{"compound": "AlAs2Sb", "space_group": "P3m1", "method": "MACE-MPA-0 (machine-learned potential)", "remark": "without LO-TO splitting", "highest zone-center phonon frequency [cm-1]": 352}
{"compound": "MoS6Se2Sn3", "space_group": "Pm", "method": "DFT (LDA)", "remark": "doubtful: the average over energy may be far from the value at the Fermi level itself, and can even change the other way", "density of states within about 0.4 eV of the Fermi level [states/eV per atom]": 0.267}
{"compound": "CdClS2Sb", "space_group": "C2/m", "method": "HSE12", "lowest optical phonon at the zone centre (negative if imaginary) [cm⁻¹]": 39.54}
{"compound": "barium germanide (Ba3Ge4)", "space_group": "Immm", "system": "at p = 6 GPa", "method": "DFT (r2SCAN)", "longest distance from Ge to its first shell of neighbours [Å]": 2.488, "change in volume [%]": -11.47}
{"compound": "F2O6P2Si", "space_group": "P-3", "system": "biaxially strained by +1.5% in the (0001) plane, cell otherwise fixed", "method": "DFT (LDA)", "remark": "doubtful", "hole mass (harmonic mean over directions) [m_e]": 2.658}
{"compound": "Sc-Au-Tl compound Sc2AuTl", "space_group": "P4/mmm", "method": "PET-MAD-S 1.6 (machine-learned potential)", "remark": "without LO-TO splitting", "highest zone-center phonon frequency [cm-1]": 212}
{"compound": "CaGe8Mg3O20", "space_group": "Pm", "method": "DFT (PBEsol)", "remark": "doubtful", "hole mass (harmonic mean over directions) [m_e]": 2.572}
{"compound": "Ir-Cu-Ni compound IrCu2Ni", "space_group": "I4/mmm", "method": "DFT (r2SCAN)", "net magnetic moment [μB/atom]": 0.3}
{"compound": "LuCu3P2", "space_group": "P-3m1", "method": "hybrid DFT (HSE06)", "computed band gap [eV]": 0.0}
{"compound": "lithium gallium manganese oxide (LiGaMn2O6)", "space_group": "R3", "system": "ferromagnetic (0001) sheets with alternating magnetization", "method": "r²SCAN0", "net magnetic moment [μB/atom]": 0.0}
{"compound": "Co-Pt-In compound CoPt6In", "space_group": "P4/mmm", "system": "(001) plane strained biaxially by +1%", "method": "DFT (PBEsol)", "remark": "not the ground state", "computed band gap [eV]": 0.0}
{"compound": "Fe-Rh-In compound FeRh2In", "space_group": "P4/mmm", "method": "PET-OMat-S (machine-learned potential)", "elastic constant C44 [GPa]": 87.90, "Poisson's ratio (Hill average)": 0.344}
{"compound": "Zr4TiIn5", "space_group": "P4/mmm", "method": "DFT (r2SCAN)", "formation energy [eV/atom]": -0.4}
{"compound": "Ti2NiZn5", "space_group": "I4/mmm", "method": "DFT (r2SCAN)", "lattice constant a [Å]": 3.874, "lattice constant c [Å]": 14.78, "density [g/cm³]": 7.207, "mean distance to the nearest neighbour [Å]": 2.610}
{"compound": "sodium indium bromide (NaIn2Br3)", "space_group": "Immm", "method": "DFT (r2SCAN)", "hole mass (harmonic mean over directions) [m_e]": 0.584}
{"compound": "HNaS", "space_group": "Aem2", "system": "at the lattice parameters of AgHS", "method": "rev-vdW-DF2", "computed band gap [eV]": 3.2}
{"compound": "Cr-Fe-Pt-Ni compound Cr4Fe2PtNi3", "space_group": "P4mm", "method": "DFT (PBEsol)", "remark": "doubtful", "density [g/cm³]": 10.13, "mean distance to the nearest neighbour [Å]": 2.422, "lattice constant a [Å]": 2.937, "lattice constant c [Å]": 13.13, "mean distance from the Cr site to its first shell of neighbours [Å]": 2.568}
{"compound": "CsKP3", "space_group": "Fmmm", "method": "DFT (PBEsol)", "formation energy [eV/atom]": -0.5}
{"compound": "C4O2Se4", "space_group": "P21/c", "method": "DD-RSH-CAM+SOC", "computed smallest direct gap [eV]": 4.590}
{"compound": "HgMg5Se4Te2", "space_group": "P3m1", "method": "DFT (PBEsol)", "mean electron effective mass [m_e]": 0.11}
{"compound": "GeO8Ti2Zr", "space_group": "Cm", "system": "at p = 10 GPa", "method": "GLLB-SC", "hole mass (harmonic mean over directions) [m_e]": 4.946}
{"compound": "vanadium boride (V2B)", "space_group": "I4/mcm", "method": "LAK", "density of states within about 0.2 eV of the Fermi level [states/eV per atom]": 0.545}
{"compound": "Mn-Fe-Pd-Ni compound Mn2FePdNi2", "space_group": "P3m1", "method": "PET-OMat-S (machine-learned potential)", "elastic constant C44 [GPa]": 38.74, "Poisson's ratio (Hill average)": 0.365, "longitudinal speed of sound in a polycrystal [km/s]": 4.519, "transverse speed of sound in a polycrystal [km/s]": 2.086, "elastic Debye temperature [K]": 300.2}
{"compound": "MgHg2Zn3Te6", "space_group": "Pmm2", "method": "SCAN+rVV10", "hole mass (harmonic mean over directions) [m_e]": 0.161}